Calculated properties

[r2SCAN] NiAs-type AlAs: bulk modulus B0 = 93 GPa [measured: bulk modulus 73 GPa (NiAs type, high-pressure phase, extrapolated to zero pressure, EDXD)]